zirconium zinc antimonide Zr₄ZnSb (P4/mcc), (1 0 1) face, 8.6 Å film by SG4 -> DOS within ~0.2 eV of E_F 1.111 states/eV per atom
hafnium indium boride Hf₂InB₂ (Cmmm), (1 1 0) face, 9.1 Å film by r2SCAN meta-GGA -> DOS within ~0.2 eV of E_F 0.346 states/eV per atom
Ti-Ta-W compound TiTaW (P3m1) by HSE06 hybrid DFT -> DOS within ~0.2 eV of E_F 0.708 states/eV per atom, Fermi-surface average of v_F 4.275 10⁵ m/s
Ta-Al compound Ta₆Al₇, (10-11)-cut slab, about 13 Å thick, with Si for the outermost Al by DFT (PBEsol) -> DOS within ~0.2 eV of E_F 0.620 states/eV per atom
nickel gallium antimonide Ni₈Ga₂Sb, (001)-cut slab, about 11 Å thick (on the ordered crystal's own axes) by DFT (PBEsol) -> DOS within ~0.2 eV of E_F 0.908 states/eV per atom
Ti₄C₃O (R-3m) by r2SCAN+rVV10 -> DOS within ~0.2 eV of E_F 0.385 states/eV per atom
Ag-Cu compound Ag₅Cu₄ (P31m), (10-10) face, 12.4 Å film by DFT-LDA -> DOS within ~0.2 eV of E_F 0.288 states/eV per atom
UTi2O6 (C2/m) by DFT (PBEsol) (remark: doubtful) -> DOS within ~0.2 eV of E_F 0.864 states/eV per atom, degree of spin polarisation around E_F 96.15 %
Cr-Pd compound CrPd₄, (001)-cut slab, about 8 Å thick, with V for the outermost Cr by DFT (PBEsol) (remark: doubtful) -> DOS within ~0.2 eV of E_F 1.164 states/eV per atom, degree of spin polarisation around E_F 8.52 %, largest on-site spin moment 3.043 μ_B
Cr-Ir compound Cr₅Ir (P4/mmm) by r2SCAN meta-GGA (remark: doubtful) -> DOS within ~0.2 eV of E_F 0.552 states/eV per atom, degree of spin polarisation around E_F 61.32 %, largest on-site spin moment 2.149 μ_B
Mg-Ti-Cu-In compound MgTiCuIn, (110)-cut slab, about 11 Å thick, with Sn for the outermost In by HSE06 hybrid DFT -> DOS within ~0.2 eV of E_F 0.356 states/eV per atom, degree of spin polarisation around E_F -16.70 %, largest on-site spin moment 1.167 μ_B
BaMnPF (P4/nmm) by r2SCAN+rVV10 -> DOS within ~0.2 eV of E_F 0.335 states/eV per atom, degree of spin polarisation around E_F -51.03 %, largest on-site spin moment 4.275 μ_B
Fe-Ni-Al compound Fe₅NiAl₆ (Cmmm), (0 1 0) face, 6.0 Å film by r2SCAN meta-GGA -> DOS within ~0.2 eV of E_F 0.641 states/eV per atom, degree of spin polarisation around E_F -43.82 %, largest on-site spin moment 2.415 μ_B
Mg-Ag-Bi compound Mg₄Ag₅Bi (P4/mmm) by r2SCAN+D4+SOC -> DOS within ~0.2 eV of E_F 0.319 states/eV per atom
scandium copper germanide ScCuGe (P-62m), (10-10) face, 5.6 Å film by HISS -> DOS within ~0.2 eV of E_F 0.251 states/eV per atom
Ag-Cu compound Ag₇Cu₂ (P-1), (1 0 0) face, 4.8 Å film by r2SCAN meta-GGA (remark: doubtful: a label or description may not fit the structure that was computed) -> DOS within ~0.2 eV of E_F 0.324 states/eV per atom
BaMn2Bi2 (I4/mmm), (101) surface, 12.9 Å film by HSEsol (remark: not the ground state) -> DOS within ~0.2 eV of E_F 0.235 states/eV per atom, degree of spin polarisation around E_F 8.25 %, largest on-site spin moment 4.302 μ_B
Gd2Pd2In (P4/mbm), (100) surface, 3.8 Å film by r2SCAN meta-GGA (remark: doubtful) -> DOS within ~0.2 eV of E_F 0.700 states/eV per atom
Co-Pd-Cu-Sn compound CoPdCuSn (P3m1), (11-20) face, 7.8 Å film by r2SCAN meta-GGA (remark: doubtful) -> DOS within ~0.2 eV of E_F 0.502 states/eV per atom, degree of spin polarisation around E_F -15.57 %
yttrium aluminum carbide Y₆Al₂C, (111)-cut slab, about 11 Å thick (on the ordered crystal's own axes), with Ga for the outermost Al by optPBE-vdW -> DOS within ~0.2 eV of E_F 0.730 states/eV per atom
Hf₂TaS₄Se₂ (C2/m) by DFT-LDA -> DOS within ~0.2 eV of E_F 0.342 states/eV per atom
tungsten ruthenium cobalt silicide WRu₃CoSi₅ (P4mm), (1 1 0) face, 8.2 Å film by DFT (PBEsol) -> DOS within ~0.2 eV of E_F 0.552 states/eV per atom
Sc5In2Al (I4/mmm), (100) surface, 6.7 Å film by r2SCAN+D3(BJ)-ATM -> DOS within ~0.2 eV of E_F 1.357 states/eV per atom
Cr-Rh compound CrRh₃ (P-6m2), (11-20) face, 6.6 Å film by r2SCAN meta-GGA (remark: doubtful) -> DOS within ~0.2 eV of E_F 1.264 states/eV per atom, degree of spin polarisation around E_F 39.44 %, largest on-site spin moment 3.714 μ_B